DFT results

formula & system & functional & remark & stable charge state across the a-In$_{3}$GaZn$_{2}$O$_{8}$ band gap [e] \\
\hline
Sn on In's site near the interface of amorphous Al2O3 on amorphous In3GaZn2O8 & 6.6 Å into the amorphous In3GaZn2O8 from interface 1, at a site bonded to 6 O & HSE06 & one site in one model; shallow levels aren't counted & 1 \\